Na₂La₂SbCl₅ (I4/mmm) (at 2 GPa) was studied in vdW-DF-C09, where its cell volume per atom equals 30 Å^3/atom.
CoPdZrSi2 (F222) was studied in GGA-PBEsol, where its cell volume per atom equals 14 Å^3/atom.
intermetallic RuCo₂NiAl₂ (P3m1) was studied in LDA (remark: doubtful; without LO-TO splitting), where its highest Γ-point phonon frequency equals 415 1/cm.
Cd₃STe₂ (Imm2) was studied in N12-SX, where its computed bandgap equals 1.4 eV.
Within HSE, Mg2HgZnS4 (Cm) (+3% biaxial strain in the (010) plane) is found to have a largest Zn–ligand distance in the first coordination shell of 2.394 angstrom and a (010) out-of-plane strain of -2.405 %.
intermetallic Fe₂Pd₂Ni₃ (C2/m) was studied in GGA-PBEsol, where its minimum first-shell distance around Fe equals 2.494 angstrom and its largest Fe–ligand distance in the first coordination shell equals 2.679 angstrom.
Within PET-MAD-S 1.6 (machine-learned potential), Sc₂PSe (Pmmn) (on the lattice of Sc2AsSe) is found to have a Voigt–Reuss–Hill shear modulus of 48.99 GPa, a Hill Young's modulus E_H of 119.2 GPa, a Voigt-Reuss-Hill Poisson ratio ν_VRH of 0.216, a polycrystalline longitudinal sound velocity of 5.782 km/s, an aggregate shear-wave velocity V_S of 3.480 km/s and a θ_D from elastic constants of 418.6 K.
Within GGA-PBEsol, Na₈Mo₂N₄SO₃ (P1) (at 5 GPa) is found to have a CBM effective mass of 0.99 m₀.